Computed values

Q: What does DFT (r2SCAN) give for Y₂Ga (I4/mcm)?
A: The heat of formation is -0.48 eV/atom.

Q: What does DFT (r2SCAN) give for BaCuInS3 (Cmcm)?
A: The heat of formation is -1.21 eV/atom.

Q: What does DFT (r2SCAN) give for ErMn₂ (Cmcm)?
A: The heat of formation is -0.11 eV/atom.

Q: What does r2SCAN+rVV10 give for Tl₃Re₂OCl₁₀ (I4/mmm)?
A: The heat of formation is -1.15 eV/atom.

Q: What does r2SCAN+U give for BaMn2(PO4)2 (I41/acd)?
A: The heat of formation is -2.71 eV/atom.

Q: What does DFT (r2SCAN) give for ZrIr₃B₂ (P6/mmm)?
A: The heat of formation is -0.65 eV/atom.

Task: estimate the DFT (r2SCAN) result for La₃NiZn (C2/m).
Answer: heat of formation -0.23 eV/atom

Q: What does DFT (r2SCAN) give for Na3MnPu3S8 (R-3m)?
A: The heat of formation is -1.68 eV/atom.